Calculated properties

| compound | space group | system | theory | remark | E_form [eV per atom] | experimental value |
|---|---|---|---|---|---|---|
| monoclinic In3Cu5O4 | P2 | - | GGA-PBE | - | -0.44 | - |
| orthorhombic ZnSnO3 | Ibam | - | GGA-PBEsol | doubtful: it includes the strain energy of another functional's geometry | -1.35 | - |
| tetragonal MgZn4S5 | I-4 | - | MACE-MPA-0 (machine-learned potential) | - | -0.93 | - |
| trigonal In2GaAsSb2 | P3m1 | - | GGA-PBE | doubtful: it includes the strain energy of another functional's geometry | -0.15 | - |
| Bi2BrCl5 | - | 2D sheet | GGA-PBEsol | - | -1.00 | - |
| cubic Co3IrC | Pm-3m | - | GGA-PBE | - | 0.27 | - |
| Ge3SiO8 | C2/m | - | MACE-MPA-0+D3(BJ) (machine-learned potential) | - | -2.13 | - |
| rhombohedral SnBiInTe4 | R3m | - | PET-OMat-S (machine-learned potential) | doubtful: it includes the strain energy of another functional's geometry | -0.25 | - |
| rhombohedral MgCdZn3S5 | R3m | - | PBE+D3(BJ) | doubtful: it includes the strain energy of another functional's geometry | -0.96 | - |
| InGa3Al4 | Pm | - | PET-OMat-S (machine-learned potential) | - | 0.09 | - |
| orthorhombic TaIrSi | Pnma | - | rev-vdW-DF2 | doubtful: it includes the strain energy of another functional's geometry | -0.78 | - |
| tetragonal SnF4 | I4/mmm | - | DFT-LDA | doubtful: it includes the strain energy of another functional's geometry | -2.60 | formation enthalpy = -1188 kJ/mol (298.15 K) |
| monoclinic Bi3SbSe3Te3 | Cm | - | PBE+D3(BJ) | - | -0.26 | - |
| hexagonal ScIn3C3 | P-6m2 | - | GGA-PBEsol | - | 0.97 | - |
| rhombohedral Ga2TeSe | R3m | 2D sheet, 1 monolayer | r2SCAN+D3(BJ) | doubtful: it includes the strain energy of another functional's geometry | -0.46 | - |
| rhombohedral InCu3O2 | R-3m | - | SevenNet-0 (machine-learned potential) | doubtful: it relaxed to a cell whose proportions differ from the given one's by over 8% | -0.53 | - |
| tetragonal Mg4CdS5 | I-4m2 | - | PET-OMAD-S+D3(BJ) (machine-learned potential) | - | -1.33 | - |
| cubic LuN | Fm-3m | - | rev-vdW-DF2 | doubtful: it includes the strain energy of another functional's geometry | -2.10 | formation enthalpy = -339 kJ/mol, or -1.76 eV/atom (rock salt) |
| CoAuZn2 | P4/mmm | - | GGA-PBE | - | -0.08 | - |
| HfVB4 | Immm | - | MS2 | doubtful: it includes the strain energy of another functional's geometry | -0.80 | - |
| orthorhombic In2Ga3P2Sb3 | Imm2 | - | PET-MAD-S 1.6 (machine-learned potential) | - | -0.28 | - |
| rhombohedral InAlGa2O6 | R3 | - | GGA-PBE | - | -2.02 | - |
| tetragonal LiCuZr4Sb6 | I-42m | - | PET-OMAD-S (machine-learned potential) | - | -0.56 | - |
| cubic Ni3RuSi8 | Pm-3m | - | PET-OMat-S (machine-learned potential) | - | -0.37 | - |